Task: estimate the ωB97X-D3(BJ) result for the Ir(Me-amd)(CO)2 + Si2H6 → Ir(Me-amd)(SiH3)2(CO)2 oxidative addition in the gas phase (Me-amd: N,N'-dimethylacetamidinate).
Answer: ΔrS(298 K, 1 bar) -171.3 J/(mol K) and ΔZPVE from reactants to products 8.0 kJ mol⁻¹

Q: What does ωB97M-V/C-PCM//B3LYP-D4 give for the aqueous reaction with reactants NH2OH and Ge(OH)3(GeH3) and products Ge(OH)3(ONH2) and GeH4 (undissociated molecules at 1 mol/L in pure water, no explicit solvent) (remark: checked against only a few measurements)?
A: The ΔG_rxn at 25 °C is -4.6 kJ mol⁻¹.

Task: estimate the LC-ωPBE-D3(BJ)/SMD//B3LYP-D4 result for the aqueous-phase reaction of HF2⁻ with Si(SiH3)F2-SiH3 (Si cluster model) that breaks the Si-Si bond (1 further explicit water, etchant at 1 mol/L, an alternative to the lowest path found, associative path) (remark: this method missed its lab check; rough, as a constrained structure stands in for a saddle; with so few waters the barrier may be far off).
Answer: Gibbs energy of activation at 25 °C taken as the largest increase from the reactants or any preceding minimum 74.7 kJ mol⁻¹

Q: What does r2SCAN on HSE06 geometries give for an oxygen–carbon defect pair (O_C–C_Si) in 4H-SiC (4H polytype, charge +1, spin 1/2, on the hexagonal site of C and the quasi-cubic site of Si, about Cs symmetry, nucleus: C with 3 C at 1.56 to 1.57 Å, part of the defect and with the most spin)?
A: The spin-up minus spin-down electron count in the atom's Voronoi cell is 0.591 electrons.

Task: estimate the optB88-vdW//rev-vdW-DF2 result for the reaction SiH3CH3* → SiH2CH3* + H* on Si-terminated NbSi2(10-12) precovered with 7.8 CH3O per nm² (1.53 nm² cell) (remark: not checked against measurements; the surface itself rearranges; an adsorbed state may be short-lived).
Answer: energy of reaction with all species adsorbed separately 0.69 eV

Q: What does HSE06 on HSE06+D3(BJ) geometries give for an O atom (bonded to 3 Hf at 2.09 to 2.18 Å; 1.1 Å from the defect's centre; 1.9 Å into the amorphous HfO2 from the interface) at an O vacancy (charge +2; 1.1 Å into the amorphous HfO2 from the interface) in a stack of a-HfO2/ML-WS2 (remark: one small model of the interface; atoms move off their sites; the defect has rebonded away from its first site)?
A: The IAO partial charge on O in the ground state is -0.80 e.

Task: estimate the PBE0-D3(BJ) on r2SCAN+rVV10 geometries result for the reaction As-Se + HCl → As-Cl + H-Se of one molecule with one As-Se bond in amorphous As2Se3 (lowest found in a search over such bonds) (remark: barely checked against measurements; a learned potential made the glass; probably about 0.2 eV too low, to judge by coupled cluster on molecules; the attacked bond doesn't fully break).
Answer: ETS (vs. free gas + empty glass) 0.29 eV

Q: What does r2SCAN+rVV10 give for a surface Al atom (bonded to 5 O, and to C of the adsorbate; 1.6 Å below the adsorbate-free surface's top heavy atom) beside reacted AlMe3 (split into C2H6Al (on Al and O) and CH3 (on Al)) on hydroxyl-terminated alpha-Al2O3(1-102) with 4.1 terminal and 4.1 bridging OH groups per square nanometer (coverage 0.82 per nm²) (remark: other products may be lower)?
A: The distance from Al to its nearest bonded O neighbour is 1.79 Å, the longest Al-O bond distance is 1.99 Å and the Al–C bond length to the adsorbate is 2.26 Å.

Q: What does r2SCAN ΔSCF on r2SCAN+rVV10 geometries give for a Pt atom (in C8H13Pt; bonded to 3 C, and to Ge of the surface) of reacted Pt(MeCp)Me3 (split into C8H13Pt (on Ge and Si) and CH3 (on Si)) on bare Si0.5Ge0.5(100), with buckled dimers (p(2×2)) (coverage 0.82 per nm²) (remark: not checked against measurements; one random arrangement of the alloy; other products may be lower; less sure for a transition metal in a compound)?
A: The initial-state part of the Pt 4f7/2 shift (relative to Pt bonded to 8 C in gaseous Pt(MeCp)Me3) is 0.97 eV.

Task: estimate the r2SCAN+rVV10 result for cation-anion co-doped bulk AlN in the graphite-like hexagonal phase (sheets held planar, Si replacing 2.08% of cations and C replacing 2.08% of anions) (stress-free, one quasi-random Al47SiCN47 cell) (remark: the same calculation in HSE06 missed its lab check).
Answer: computed band gap Eg (counting any defect levels) 3.9 eV

Task: estimate the rev-vdW-DF2 result for an ordered monolayer of the thiol C8H18S (R-SH → RS* + H*, R = octyl, H* on a surface anion) on clean hexagonal La2O3(0001) (remark: this kind of calculation missed its lab check; at one density or more, includes a rearrangement of the surface).
Answer: coverage Γ of lowest E per molecule (tested at 2.99, 3.74 and 4.99) 3.74 molecules/nm²

Q: What does r2SCAN give for a calcium–beryllium defect pair (Ca_Ga–Be_Ga) in β-Ga2O3 (C2/m) (charge 0, on the Ga site with 4 O at 1.84 to 1.87 Å and the Ga site with 6 O at 1.94 to 2.08 Å) (remark: such values missed their lab check, which had only other elements)?
A: The initial-state Ga 2p core-level binding energy shift relative to the pristine crystal for an atom 2.6 Å from the defect center is -0.27 eV, the initial-state Ga 2p core-level binding energy shift relative to the pristine crystal for an atom 3.1 Å from the defect center is 0.25 eV, the initial-state Ga 2p core-level binding energy shift relative to the pristine crystal for an atom 4.0 Å from the defect center is 0.45 eV, the initial-state Ga 2p core-level binding energy shift relative to the pristine crystal for an atom 4.2 Å from the defect center is -0.11 eV and the initial-state Ga 2p core-level binding energy shift relative to the pristine crystal for an atom 4.3 Å from the defect center is 0.53 eV.

Task: estimate the HSE06-D3(BJ)//r2SCAN+rVV10 result for the ligand transfer F* + HCl → Cl* + HF, which hands Cl to a top La atom (originally bonded to 9 F) on (0001) LaF3 (1.33 nm² cell) (remark: not checked against measurements).
Answer: relative energy of the most stable bound configuration found, referenced to the separated reactants -1.05 eV and E(separated products) − E(most strongly bound state found) 0.75 eV

Task: estimate the rev-vdW-DF2 result for the band of the symmetric Mo-F stretch of F bonded to Ir and Mo (mixed with the Ir-Mo stretch of Mo bonded to five F and Ir; skeletal bend at Mo bonded to five F and Ir; the lower in wavenumber of 2 such; one mode per cell) at the reacting site after the step MoF6 → MoF5* + F* on bare Ir(111) (1.0 nm² cell) (remark: such values missed their lab check in r2SCAN+rVV10; the product may have lower forms).
Answer: harmonic normal-mode frequency 297 cm-1

Q: What does r2SCAN give for interstitial O near the interface of SiO2 on Si(001) (0.4 Å into the Si from interface 1, bonded to 2 Si at charge +2, bonded to 2 Si at charge -2) (remark: one site in one model; includes a wider rearrangement of the stack; its rebonding leaves an atom further out short of a bond; the defect moves or rebonds away from this site; the same calculation in HSE06 missed its lab check)?
A: The effective Hubbard correlation energy U of the defect at charge -1 is -1.79 eV.

Task: estimate the r2SCAN with half a core hole result for an O atom (neighbours Ga at 1.86 Å (which has 4 O), Zn at 1.88 Å (4 O), In at 2.10 Å (6 O)) in amorphous In-Ga-Zn oxide (In:Ga:Zn = 2:3:1) (defect-free, quenched sample 8, 1 eV broadening, energy scale calibrated to ZnO's measured peak) (remark: such values missed their lab check; a learned potential made the glass).
Answer: O K-edge XANES onset energy at σ = 0.25 Mb 532.20 eV, intensity-weighted mean energy of the O K-edge absorption (528–548 eV) 538.66 eV, oxygen K-edge absorption peak energy (1st of 2 peaks) 534.7 eV and position of the 2nd of 2 oxygen K-edge absorption peaks 538.5 eV